DFT results

r2SCAN with HSE06 band edges run on yttrium carbodiimide (Y₂(CN₂)₃) (space group R3̄c, #167), magnesium atom occupying an yttrium lattice site (remark: further charges may be stable) finished: unpaired electrons (charge 0) = 1, unpaired electrons (charge -1) = 0.00
hybrid DFT (HSE06) run on BeTe0.631Se0.369 (space group F-43m), random alloy finished: calculated band gap with spin-orbit coupling = 2.54 eV, calculated gap bowing = 0.89 eV
DFT (r2SCAN) run on A-type lanthanum oxide, interstitial hydrogen atom complexed with a germanium atom occupying a lanthanum lattice site (remark: the host may rearrange around Ge_La–H_i(0)) finished: transition level above valence band (+2/0) = 2.43 eV
DFT (r2SCAN) run on Ga₃Au₂PdMg₃ (112̄0) (space group P6̄2m, #189), terminated by a half-occupied layer of Ga over 2 Mg finished: work function = 3.63 eV